- Hg₃S₂Se (P3̄m1), on the lattice of Pb3S2Se: PET-OMAD-S (machine-learned potential) min. optical phonon freq. at Γ (imag. as negative) -154.6 1/cm
- Li2MgZrO4 (I-4m2), +1.6% uniaxial strain along [001]: r2SCAN average volume per atom 10.0 Å3/atom
- GeS₄Sn, two-dimensional (2D) nanosheet, on the lattice of SnGeSe4: PBE average nearest-neighbour interatomic distance 2.524 angstrom, separation of the outermost nuclei along the surface normal 2.783 angstrom, average nearest-neighbor distance at the 3-coordinate S site 2.571 angstrom
- Cs3BrI2 (P4/mmm), +1% biaxial strain in the (001) plane: LAK directional harmonic mean hole mass ⟨1/mh*⟩⁻¹ 1.143 m_e
- HfO₄Zr (I4₁/a), +1% uniaxial strain along [001]: PBE mean transverse normal strain -0.094 %
- AlAs₄Ga₃ (Cm), -4.5% biaxial strain in the (010) plane, other dimensions held: GFN1-xTB (tight binding) energy relative to the unstrained structure 45.93 meV per atom, ⟨σ∥⟩ (tension positive) -7.570 GPa
- MoN₂W (P6₃/mmc): PBEsol formation energy -0.49 eV/atom
- Al₂AsGa₂N₃ (Pm): PBEsol N(E) within ~0.2 eV of EF 0.055 states/eV per atom